DFT results

Crystal, Symmetry, System, Functional, Remark, D(E) averaged from about 0.2 eV below to about 0.2 eV above EF [states/eV per atom]
PdAg₅Sn₂ intermetallic, "Pmm2, no. 25", +3% isotropic strain within the (100) plane, LDA, doubtful, 0.282